First-principles data

| compound | symmetry | system | method | vacuum work function [eV] |
|---|---|---|---|---|
| Li<sub>2</sub>In<sub>3</sub>Sn<sub>3</sub>(100) surface | Imm2 | - | r2SCAN | 4.37 |
| WMo<sub>2</sub>Re(311) surface | Fm-3m | - | r2SCAN | 4.06 |
| BiCoSe(210) surface | P2<sub>1</sub>3 | NSP calculation | r2SCAN+rVV10 | 4.63 |
| B2CN | Pmma | (010) surface | r2SCAN | 5.03 |
| MgNi(211) surface | P4/mmm | NSP calculation | r2SCAN | 3.73 |
| ErMg2Hg3 | P-3m1 | (10-11) surface | LDA | 4.10 |
| Mg2CoGaGe2 | P-4m2 | (001) surface, no spin | r2SCAN | 3.46 |
| Ti<sub>2</sub>Pt<sub>2</sub>AlSb(110) surface | I-42d | - | PBEsol | 4.22 |
| Ca<sub>2</sub>Pd<sub>3</sub>Zn(01-12) surface | R-3m | - | r2SCAN | 3.28 |
| Y<sub>2</sub>MoRu<sub>3</sub>(20-25) surface | R-3m | - | r2SCAN | 3.32 |
| Li<sub>2</sub>CoSi<sub>3</sub>(21-30) surface | P6<sub>3</sub>/mmc | NSP calculation | r2SCAN | 4.17 |
| AuBi<sub>2</sub>(0001) surface | P-3m1 | - | r2SCAN+rVV10 | 3.99 |
| Fe<sub>2</sub>Pd(105) surface | I4/mmm | - | r2SCAN | 4.36 |
| ScRh2In | P63/mmc | (0001) surface | r2SCAN | 3.24 |
| CaGe2 | I41/amd | (110) surface | PBEsol | 3.68 |
| DyPtAl | Pnma | (101) surface | r2SCAN | 3.12 |
| In<sub>3</sub>O<sub>4</sub>(311) surface | Fd-3m | - | r2SCAN | 4.24 |
| Y2SbTe4 | R-3m | (0001) surface | r2SCAN+rVV10 | 4.78 |
| Sr<sub>2</sub>Ir<sub>3</sub>Sb(10-17) surface | R-3m | - | r2SCAN | 2.95 |
| B2 LaMg(110) surface | Pm-3m | - | r2SCAN | 3.13 |
| W2B | I4/mcm | (211) surface | r2SCAN | 4.80 |
| NaCu2Ga8 | I4/mmm | (105) surface | r2SCAN | 4.19 |
| CoNiGa<sub>8</sub>(112) surface | P4/mmm | NSP calculation | r2SCAN | 4.14 |
| Ta<sub>2</sub>VMn<sub>3</sub>(10-14) surface | P-3m1 | NSP calculation | r2SCAN | 3.84 |